DFT results

* PtAl2 in Fm-3m, (310) surface: optB88-vdW//rev-vdW-DF2 (remark: not checked against measurements) work function 4.46 eV
* Co(0001) under 1.5% of biaxial compression: r2SCAN+rVV10 work function 5.18 eV
* Ni2Si in Pnma, (001) surface, outer planes as cut: Ni/Si/Ni/Ni at depths of 0.0/0.6/1.0/1.9 Å, axes: 5.0 × 3.7 × 7.0 Å: RPBE//rev-vdW-DF2 (remark: not checked against measurements) work function 4.54 eV [experiment: Ni2Si (Pnma): work function = 4.9 eV]
* Rh2Si in Pnma, (100) surface, outer planes as cut: Si/Rh/Rh/Rh at depths of 0.0/0.3/1.1/1.3 Å, axes: 5.5 × 3.9 × 7.4 Å: RPBE//rev-vdW-DF2 (remark: not checked against measurements) work function 4.56 eV
* Cr-doped Mo(110) with 0.25 ML Cr substituted in the surface layer: PBEsol (remark: the added element's arrangement is assumed) work function 4.64 eV
* cubic Al(557) in Fm-3m, No. 225, unreconstructed (111) vicinal: RPBE on rescaled PBEsol geometries (remark: not checked against measurements) work function 4.05 eV [experiment: Al (Fm-3m): work function = 4.2 eV (average value)]
* TiSi in Pnma, (001) surface, outer planes as cut: Ti/Si/Si/Ti at depths of 0.0/0.1/1.1/1.2 Å, axes: 6.5 × 3.6 × 5.0 Å: rev-vdW-DF2 (remark: not checked against measurements) work function 4.21 eV
* orthorhombic RhSi(102) in Pnma, No. 62, outer planes as cut: Rh/Rh/Si/Rh at depths of 0.0/0.5/1.1/1.4 Å, axes: 5.6 × 3.1 × 6.4 Å: optB88-vdW//rev-vdW-DF2 (remark: not checked against measurements) work function 4.58 eV
* cubic FeAl(100) in Pm-3m, No. 221, 17.0 Å slab, cut between atomic planes 1.42 Å apart, with Fe outermost on one side and Al on the other, reconstructed in a cell of 2.84 × 5.68 Å: r²SCAN (remark: a lower, probably false magnetic state was set aside) work function (on the side cut with Fe outermost) 4.16 eV, work function (on the side cut with Al outermost) 3.15 eV
* Ru-doped Cu(100) with 0.25 ML Ru substituted in the surface layer: PBEsol (remark: the added element's arrangement is assumed) work function 4.93 eV
* Sb-doped Ru(0001) with 0.25 ML Sb substituted in the surface layer: PBEsol (remark: the added element's arrangement is assumed) work function 4.60 eV
* cubic W(750) in Im-3m, No. 229, unreconstructed (110) vicinal: RPBE on rescaled PBEsol geometries (remark: not checked against measurements) work function 4.41 eV [experiment: W (bcc, Im-3m): work function = 4.53 eV]
* MoSi2, (4 3 -1) face, C11b structure, unreconstructed, vicinal to (110), third lowest-energy edge termination in PBEsol at midway chemical potentials, whose least coordinated atom is Mo with 5 neighbours, with 1 fewer Si atom per period than the crystal and its terraces would have: r2SCAN+rVV10 on rescaled PBEsol geometries (remark: not checked against measurements) work function 3.91 eV
* tetragonal Al3Ti(101) in I4/mmm, No. 139, outer planes as cut: Al/Al/Ti/Al at depths of 0.0/0.9/1.8/2.6 Å, axes: 3.8 × 3.8 × 8.6 Å: optB88-vdW//rev-vdW-DF2 (remark: not checked against measurements) work function 4.15 eV
* tetragonal NbAl3(110) in I4/mmm, No. 139, outer planes as cut: AlNb/Al2/AlNb/Al2 at depths of 0.0/1.4/2.7/4.1 Å, axes: 3.8 × 3.8 × 8.6 Å: optB88-vdW//rev-vdW-DF2 (remark: not checked against measurements) work function 4.38 eV
* HfSi in Pnma, (101) surface, outer planes as cut: Si/HfSi/Hf/Hf at depths of 0.0/0.4/1.5/1.9 Å, axes: 6.9 × 3.8 × 5.2 Å: RPBE//rev-vdW-DF2 (remark: not checked against measurements) work function 4.51 eV